| Formula | Space group | System | Theory | Remark | Result |
|---|---|---|---|---|---|
| Sc$_{8}$Fe$_{2}$In$_{3}$Ga$_{3}$ intermetallic | I4/mmm, #139 | - | PET-OMat-S (machine-learned potential) | - | transverse elastic wave velocity in the polycrystal 2.782 km/s; elastic-constant Debye temperature T$_{D}$ 343.3 K |
| tetrataenite (FeNi) | - | Sb at the Fe position, 1 in 16 | r2SCAN+rVV10 | doubtful: it includes the strain energy of another functional's geometry | energy of substitution 0.59 eV |
| BaGeAs$_{2}$ | I$\bar{4}$2d, #122 | - | PBEsol | - | formation enthalpy -0.56 eV per atom |
| Hg$_{7}$Se$_{3}$Te$_{4}$ | Cm, #8 | Ga at the Hg position (site 6 of 7), 1 in 21 | WC | doubtful: it includes the strain energy of another functional's geometry | energy of substitution -0.03 eV |
| Na$_{2}$FrAsS$_{4}$ (100) surface | I$\bar{4}$2m, #121 | 3.6 Å film | HSE06 | - | surface energy per unit area 0.25 J/m^2 |
| Sc$_{8}$C$_{4}$S$_{2}$TeSe | Imm2, #44 | - | BEEF-vdW | doubtful: it includes the strain energy of another functional's geometry | formation enthalpy -1.20 eV per atom |
| Heusler Co$_{2}$MnGe | - | Cr at the Mn position, 25% Cr | PBEsol | - | lattice parameter a 5.655 Å; mean dopant–neighbour distance over the 8 closest atoms 2.445 Å; ΔV/V (per-atom volumes) 0.085 % |
| In2AlP3 | Cmc21 | (110) surface, 8.0 Å film | HSE06 | - | calculated direct band gap 2.532 eV |